Simulation summary

Within r2SCAN, LiPuSe2 [R-3m] is found to have an in-plane electron effective mass m*_ab of 8.1 m_0.